Calculated properties

BeZnSeTe (Pmm2, no. 25), -1% biaxial strain in the (010) plane; r2SCAN; energy relative to the unstrained structure 1.844 meV/atom; mean biaxial stress (tension positive) -1.320 GPa
Fe$_3$C (P6$_3$22, no. 182), -0.75% biaxial strain in the (0001) plane; PBEsol; energy relative to the unstrained structure 1.199 meV/atom; mean biaxial stress (tension positive) -2.681 GPa
MoN (P6$_3$/mmc, no. 194), -1.5% biaxial strain in the (11-20) plane, other dimensions held; r2SCAN (remark: doubtful); energy relative to the unstrained structure 13.46 meV/atom
GaAl$_2$P$_3$ (P3m1, no. 156), -0.8% uniaxial strain along [0001]; MACE-MPA-0 (machine-learned potential); energy relative to the unstrained structure 0.604 meV/atom; uniaxial normal stress (compression negative) -1.158 GPa
Sn$_3$Ge$_{12}$Pb (P3m1, no. 156), -0.5% uniaxial strain along [11-20]; r2SCAN; energy relative to the unstrained structure 0.175 meV/atom; uniaxial normal stress (compression negative) -0.400 GPa
Ag$_2$HfS$_2$Se (C2/m, no. 12), -1% uniaxial strain along [010]; PET-OMat-S (machine-learned potential); energy relative to the unstrained structure 0.415 meV/atom; uniaxial normal stress (compression negative) -0.573 GPa
LiCo$_2$IO$_6$ (R3, no. 146), +1.5% biaxial strain in the (10-10) plane, other dimensions held; HSE06 (remark: doubtful: two programs disagree under PBEsol); energy relative to the unstrained structure 4.147 meV/atom
CSi$_5$ (R32, no. 155), +1% biaxial strain in the (0001) plane; GFN1-xTB (tight binding); energy relative to the unstrained structure 2.395 meV/atom; mean biaxial stress (tension positive) 2.154 GPa
NbAs$_2$ (C2/m, no. 12), +2.4% biaxial strain in the (001) plane, other dimensions held; HSE06; energy relative to the unstrained structure 21.91 meV/atom; mean biaxial stress (tension positive) 7.883 GPa
perovskite YScO$_3$, -2% uniaxial strain along [001]; PET-OMAD-S (machine-learned potential); energy relative to the unstrained structure 3.172 meV/atom; uniaxial normal stress (compression negative) -4.185 GPa
cubic perovskite KTaO$_3$, +2% biaxial strain in the (110) plane; PBEsol; energy relative to the unstrained structure 11.88 meV/atom; mean biaxial stress (tension positive) 7.438 GPa
Pb5HgSe6 (C2/m), +0.75% biaxial strain in the (001) plane; r2SCAN; energy relative to the unstrained structure 0.624 meV/atom; mean biaxial stress (tension positive) 0.486 GPa